Simulation summary

We ran r2SCAN+rVV10 on the band of the O-H stretch of hydrogen-bonded OH bonded to Si (one mode per cell) at the reacting site after the step O-MoCl4* + H2O → O-MoCl3(OH)* + HCl (earlier: MoCl5 binds at O-H and loses Cl as HCl) on α-cristobalite SiO2(101) slab bearing 4.9 single silanols (≡Si-OH) per square nanometer of surface (1.6 nm² cell) (remark: such values missed their lab check in r2SCAN+rVV10; the product may have lower forms; rough for a hydrogen-bonded group) and found that its anharmonic wavenumber (Morse estimate) is 3440 cm-1.